Simulation summary

CaYCu2 (No. 38); r2SCAN meta-GGA (remark: metallic, and in good metals electrons carry most of the heat); bulk/shear modulus ratio 3.23; compressional wave velocity 3.91 km/s; shear-wave speed cs 1.83 km/s; mean sound velocity vm 2.06 km/s; θD 218 K; κ_min 0.53 W/mK